DFT results

SiH$_{4}$(ads) on Mo(110) with an initial acetylacetonate coverage of 2.3 per nm², 1.75 nm² cell, acac: acetylacetonate | rev-vdW-DF2 (remark: an adsorbed state may be short-lived; it may split as it lands; the layer has a lower arrangement that the search missed) | minimum bond length from adsorbed-species silicon to surface molybdenum 2.48 Å | minimum bond length from adsorbed-species hydrogen to surface molybdenum 1.80 Å | max. Si-H bond length (adsorbate) 1.81 Å